* Ag5 Hf1 [P4/mmm, No. 123], (001) plane strained biaxially by +1%: r2SCAN+SOC average volume per atom 18.0 Å^3/atom